DFT results

Task: estimate the r2SCAN molecular dynamics result for the recoil ejection of AlCl from the surface of reconstructed OH-terminated amorphous Al2O3 after substitution of OH by Cl at an areal density of 5.4 nm⁻² (kick along the outward normal to the group fragment of 1 Al and 1 Cl as a whole with ligands that it shared with its neighbours, which has 3 Al-O and 1 Cl-Al bonds to the surface and whose Al lies 3.80 Å below the highest atom, 1.11 nm² cell at 0 K) (remark: not checked against measurements; a learned potential made the glass).
Answer: outward kinetic energy left to the fragment of 1 Al and 1 Cl once it has escaped (estimated after a recoil of 28.84 eV) 7.74 eV, outward kinetic energy left to the fragment of 1 Al and 1 Cl once it has escaped (estimated after a recoil of 30.46 eV) 10.83 eV, outward kinetic energy left to the fragment of 1 Al and 1 Cl once it has escaped (estimated after a recoil of 33.99 eV) 15.87 eV and outward kinetic energy left to the fragment of 1 Al and 1 Cl once it has escaped (estimated after a recoil of 42.32 eV) 25.99 eV